DFT results

o-hafnia in Pca21, #29, Si_Hf–Zr_Hf center, charge +1, spin 1/2, about C1 symmetry, nucleus: O with 1 Zr at 2.00 Å and 2 Hf at 2.13 to 2.22 Å, 2.84 Å from the atom with the most spin | r2SCAN on HSE06 geometries (remark: the electron may be partly the host's own) | quadrupole coupling eQVzz/h of ¹⁷O 1.58 MHz | net spin on the atom (in its Voronoi cell) 0.030 electrons